Ti5In3 (Cmmm) by HSE -> density of states N(E) averaged over approximately E_F ± 0.2 eV 0.741 states/eV per atom
MgPd4Pt4 (I4/mmm) by r²SCAN -> density of states N(E) averaged over approximately E_F ± 0.2 eV 1.100 states/eV per atom
RuZr4Si4 (C2/m, monoclinic) by TM -> density of states N(E) averaged over approximately E_F ± 0.2 eV 0.468 states/eV per atom
AlRhU (P-62m, hexagonal), +2.25% [0001] uniaxial strain by PBEsol+SOC -> density of states N(E) averaged over approximately E_F ± 0.2 eV 1.680 states/eV per atom, maximum local spin moment 1.409 μB, maximum absolute local orbital moment 1.466 μB [measured: unstrained AlRhU (ZrNiAl type, P-62m): ordered moment = 0.94 μB (for U, polarized neutron diffraction)]
InAlGaPdIr2Ta3 (Pm, monoclinic), -0.75% [001] uniaxial strain by OFR2 -> density of states N(E) averaged over approximately E_F ± 0.2 eV 0.458 states/eV per atom
V2Co3Pt (C2) by GGA-PBEsol -> density of states N(E) averaged over approximately E_F ± 0.2 eV 1.326 states/eV per atom, degree of spin polarisation around E_F -33.16 %, maximum local spin moment 0.800 μB
TiMnAs (P-62m), spins up-up-down by LDA (remark: doubtful: the average over energy may be far from the value at the Fermi level itself, and can even change the other way) -> density of states N(E) averaged over approximately E_F ± 0.2 eV 0.615 states/eV per atom
Fe2CoMn (P4/mmm, tetragonal), +1.5% [001] uniaxial strain by GGA-PBEsol -> density of states N(E) averaged over approximately E_F ± 0.2 eV 1.138 states/eV per atom, mean Fermi speed 2.127 10⁵ m/s, degree of spin polarisation around E_F 4.67 %, maximum local spin moment 2.267 μB, magnetocrystalline anisotropy energy E_MCA (positive favors an easy axis) 0.030 meV per atom, MAE density (easy axis if positive) 0.444 MJ/m³
η-AuSn4 (Ccce), +6.75% shear strain between [100] and [010] by GGA-PBEsol -> density of states N(E) averaged over approximately E_F ± 0.2 eV 0.430 states/eV per atom, shear stress 0.631 GPa
Zn2MnPbBaAs2O2 (I4mm, tetragonal) by MS-PBEl -> density of states N(E) averaged over approximately E_F ± 0.2 eV 0.087 states/eV per atom, degree of spin polarisation around E_F 15.53 %, maximum local spin moment 4.349 μB
PtCo4Nb (F-43m, cubic), biaxial ε_∥ = +3%, (001) plane by r²SCAN -> density of states N(E) averaged over approximately E_F ± 0.2 eV 0.937 states/eV per atom, degree of spin polarisation around E_F -64.21 %, maximum local spin moment 1.928 μB
SnPbIn2Rb2 (P4mm, tetragonal) by LDA (remark: doubtful) -> density of states N(E) averaged over approximately E_F ± 0.2 eV 0.234 states/eV per atom
LaRu2Si2 (I4/mmm) by LDA+U -> density of states N(E) averaged over approximately E_F ± 0.2 eV 0.420 states/eV per atom
monteponite (cadmium oxide), biaxial ε_∥ = -0.8%, (001) plane by GGA-PBEsol -> density of states N(E) averaged over approximately E_F ± 0.2 eV 0.194 states/eV per atom, mean Fermi speed 2.338 10⁵ m/s, elastic strain energy 1.176 meV per atom, average in-plane normal stress (+ tensile, − compressive) -1.766 GPa
Fe3Pt2Pd3 (P-4m2), +4.5% biaxial strain in the (001) plane, other dimensions held by GGA-PBEsol -> density of states N(E) averaged over approximately E_F ± 0.2 eV 0.961 states/eV per atom, degree of spin polarisation around E_F -53.95 %, maximum local spin moment 3.126 μB, average in-plane normal stress (+ tensile, − compressive) 16.18 GPa
Ti7Rh (Fm-3m, cubic) by LAK (remark: doubtful: the average over energy may be far from the value at the Fermi level itself, and can even change the other way) -> density of states N(E) averaged over approximately E_F ± 0.2 eV 1.658 states/eV per atom
Ti5Fe4Ni (P4/mmm) by r²SCAN+rVV10 -> density of states N(E) averaged over approximately E_F ± 0.2 eV 0.661 states/eV per atom
InB2NSb2 (P3m1, trigonal), at the lattice parameters of GaB2NSb2 by r²SCAN+SOC -> density of states N(E) averaged over approximately E_F ± 0.2 eV 0.059 states/eV per atom
Bi3InNi2 (Amm2, orthorhombic), at the lattice parameters of Ag2InBi3 by SOGGA -> density of states N(E) averaged over approximately E_F ± 0.2 eV 0.798 states/eV per atom
NbHfPb2Se6 (P4/mmm, tetragonal) by vdW-DF -> density of states N(E) averaged over approximately E_F ± 0.2 eV 0.458 states/eV per atom
Ga2CuIr2CrTi2 (P-4m2, tetragonal), +1.5% [100] uniaxial strain by vdW-DF -> density of states N(E) averaged over approximately E_F ± 0.2 eV 0.511 states/eV per atom, degree of spin polarisation around E_F -39.43 %, maximum local spin moment 1.503 μB
SnZrSe2Te2 (P-3m1, trigonal), at the lattice parameters of ZrPtSe2Te2 by rev-vdW-DF2 -> density of states N(E) averaged over approximately E_F ± 0.2 eV 0.358 states/eV per atom
AuCoBa2N (P4/mmm, tetragonal), biaxial ε_∥ = +0.5%, (001) plane by vdW-DF-cx -> density of states N(E) averaged over approximately E_F ± 0.2 eV 0.482 states/eV per atom
InLi6Ba2 (P-3m1, trigonal), +3% strain along the [0001] axis, no transverse cell relaxation by GGA-PBEsol (remark: doubtful: the k-mesh, or the interpolation on it, may be too coarse) -> density of states N(E) averaged over approximately E_F ± 0.2 eV 0.577 states/eV per atom, elastic strain energy 1.319 meV per atom, σ (uniaxial, tension positive) 0.632 GPa